{"formula": "monoclinic (P21/c) ZrO2 with Y on 12.5% of the cation sites and compensating vacancies on 3.12% of the O sites, with the dopants clustered on neighbouring sites", "case": "σ = 0, Zr28Y4O62 supercell", "xc": "LDA", "shortest cell edge in the pseudocubic setting [Å]": 5.142, "second-longest pseudocubic lattice parameter [Å]": 5.184, "long-axis lattice parameter of the pseudocubic cell [Å]": 5.284}